Simulation summary

| compound | symmetry | functional | formation enthalpy [eV atom⁻¹] | measured |
|---|---|---|---|---|
| BaMg2S3 | No. 71 | r2SCAN+rVV10 | -1.93 | - |
| La12Ni6Ag | No. 204 | DFT-r2SCAN | -0.23 | - |
| Sc3HfIr4 | No. 123 | DFT-r2SCAN | -1.09 | - |
| CaZnO2 | No. 123 | DFT-r2SCAN | -2.27 | - |
| Sr24TaV15O64 | No. 160 | DFT-r2SCAN | -3.13 | - |
| Ta2Cr3Si | No. 194 | optB88-vdW | -0.32 | - |
| LaAu5Cd | I-4m2 | DFT-r2SCAN | -0.55 | - |
| Mn5SiB2 | No. 140 | DFT-PBEsol | -0.42 | - |
| CaGeO3 perovskite | Pnma | DFT-HSE06 | -2.30 | CaGeO3 (triclinic, P-1): formation enthalpy -1285.3 kJ/mol (298 K) |
| Hf2NbAl | Cmcm | DFT-r2SCAN | -0.25 | - |
| LiRhGa2 | Fm-3m | r2SCAN+rVV10 | -0.57 | - |
| Na2HgSe2 | No. 139 | r2SCAN+rVV10 | -0.85 | - |